| Formula | Space group | Case | Functional | Remark | Result |
|---|---|---|---|---|---|
| ZnSe | - | As at an interstitial site (As_{i}) | r²SCAN | the guest may have taken a host atom's site | distance from the As atom to its nearest neighbour, Se (charge +3) 2.47 Å |
| ordered GeSe0.75S0.25 | P-1 | As substitutional on Ge (AsGe), ordered alloy, Wyckoff position 2i with 1 S and 2 Se neighbors at an average distance of 2.53 Å | r2SCAN+rVV10 | - | distance from the As atom to its nearest neighbour, Se (charge -1) 2.46 Å; displacement of the As atom from the lattice site (charge -1) 0.95 Å |
| hexagonal CdSe | - | As substitutional on Cd (AsCd) | r2SCAN+rVV10 | - | distance from the As atom to its nearest neighbour, Se (charge 0) 2.60 Å; displacement of the As atom from the lattice site (charge 0) 0.67 Å |
| 2H-MoSe2 | P63/mmc | As on Mo's site | DD-RSH-CAM | this charge state isn't settled | distance from the As atom to its nearest neighbour, Se (charge -2) 2.52 Å; displacement of the As atom from the lattice site (charge -2) 0.52 Å |